{"compound": "amorphous InGaZnO4", "system": "O atom (bonded to 1 In, 1 Ga and 1 Zn; 3.07 Å from the defect) at an O vacancy (charge +2; the missing O was bonded to 3 In and 1 Zn; nearest metals In at 2.2 Å, In at 2.4 Å, Zn at 2.5 Å, In at 2.5 Å and Zn at 3.1 Å)", "method": "HSE06 on r2SCAN geometries", "remark": "such values missed their lab check; a learned potential made the glass", "¹⁷O quadrupole coupling C_Q (eQV_zz/h) [MHz]": -5.83}